Calculated properties

formula & space group & case & theory & remark & result \\
\hline
gaseous V(O)H & - & name: hydridooxovanadium & G0W0@ωB97X-D3(BJ)//ωB97X-D3(BJ) & not checked against measurements & binding energy of occupied level 1, counted from the highest, with levels of like energy grouped 8.5 eV; binding energy of occupied level 2, counted from the highest, with levels of like energy grouped 8.8 eV; binding energy of occupied level 3, counted from the highest, with levels of like energy grouped 10.1 eV; binding energy of occupied level 4, counted from the highest, with levels of like energy grouped 10.2 eV; binding energy of occupied level 5, counted from the highest, with levels of like energy grouped 12.3 eV; binding energy of occupied level 6, counted from the highest, with levels of like energy grouped 12.5 eV \\
Al₇BN₈ & Cm & Co substitutional on Al, chemically ordered alloy, 4b site, 4 N neighbors, mean bond length 1.90 Å & DD-RSH-CAM & less sure for a partly filled d or f shell; a charge may not be stable; this method missed its lab check & (-2/-1) level relative to the valence band maximum 5.78 eV; (-2/-1) level's depth below the conduction band minimum 0.12 eV \\
a Si vacancy near the interface of HfO2/SiO2 on Si(001) & - & 7.2 Å into the Si from interface 1, the upper (001) face of Si against SiO2, at a site bonded to 4 Si & HISS & one site in one model; a nearby site is lower; a lower state of another sort isn't counted; the same calculation in HSE06 missed its lab check & effective Hubbard correlation energy U of the defect at charge +1 0.58 eV \\
Ta(110) with 0.8 F per nm² on its terrace & - & etch step *TaF + *F → TaF2(g) (the Ta is an adatom, and takes F from the terrace), 1.23 nm² cell & transition-state theory on r2SCAN+rVV10 & not checked against measurements; a higher saddle may lie on the way; the products lie above the transition state & log10 of the rate constant of the barrier-crossing step at 25 °C, with k in s⁻¹ 0.1; log10 of the rate constant of the barrier-crossing step at 250 °C, with k in s⁻¹ 5.3; log10 of the rate constant of the barrier-crossing step at 600 °C, with k in s⁻¹ 8.0 \\
one Ru adatom at the A step of Au(111), the step with a square microfacet & - & - & transition-state theory on PBEsol with r2SCAN+rVV10's prefactor & the same calculation in r2SCAN+rVV10 missed its lab check on barriers; the adatom is metastable, as it's lower once it enters or rearranges the surface & intralayer hop rate per path on the terrace, 25 °C 5.7e+09 s⁻¹; intralayer hop rate per path on the terrace, 100 °C 1.9e+10 s⁻¹; intralayer hop rate per path on the terrace, 250 °C 7.5e+10 s⁻¹ \\
WCl₅ adsorbed on amorphous Al₂O₃ (F: 7.2 nm⁻²) & - & not dissociated, surface concentration 0.90E14 cm-2 & ωB97M-V//r2SCAN+rVV10 & not checked against measurements; partly dissociated, with a bond stretched by over 18%; one small patch, and a learned potential made the glass; the surface is metastable, as it has a lower form; a bond of the surface opens & E_slab+ads − E_slab − E_ads,free -2.29 eV \\
NiSi & Pnma & unsupported 1.11-nm-thick nanosheet with (001) faces, made, atomic layers: 16, termination: Si on Ni (both surfaces), as-cut outer layer spacing: 0.59 Å, adsorbate: F (ordered, top surface), coverage: 5.9 atoms/nm² & r2SCAN & - & relaxed d_1,2 (top layer = 1) 0.634 Å; relaxed d_2,3 (top layer = 1) 0.606 Å; relaxed d_3,4 (top layer = 1) 0.440 Å \\
indium gallium oxide (amorphous, 2 In per 1 Ga) & - & O atom (neighbours Ga at 1.90 Å (which has 5 O), Ga at 2.01 Å (5 O), In at 2.10 Å (6 O), In at 2.33 Å (6 O)), pristine, quenched model 8, 1 eV broadening, energies calibrated against the measured ZnO peak & r2SCAN with half a core hole & not checked against measurements; a learned potential made the glass & O K-edge XAS peak cross-section (1st of 3 peaks) 1.28 Mb; O K-edge XAS peak cross-section (peak 2 of 3) 1.01 Mb; O K-edge XANES peak cross-section (peak 3 of 3) 0.42 Mb \\